At the HISS level, an O vacancy with added NH near the interface of amorphous Al2O3 on bixbyite In2O3(001) (0.1 Å into the amorphous Al2O3 from interface 1) (remark: one site in one model; the same calculation in HSE06 missed its lab check) shows an E(+2/+1) − E<sub>V</sub> in bixbyite In<sub>2</sub>O<sub>3</sub> of 0.87 eV and an E(+1/0) − E<sub>V</sub> in bixbyite In<sub>2</sub>O<sub>3</sub> of 1.76 eV.